Simulation summary

At the DFT-r2SCAN level, the Ir 4f core level of B19 MoIr (space group Pmma) (reference: iridium, in space group 225) shows a binding energy from the Fermi level of 60.32 eV, a binding energy shift of -0.48 eV, an initial state part of the shift of -0.64 eV and a screening part of the shift of 0.16 eV.